[r²SCAN+rVV10] Y3Bi2As (P-3m1): reflectance (450 nm) = 39 %, reflectance (550 nm) = 41 %, reflectance (633 nm) = 42 %, reflectance (650 nm) = 41 %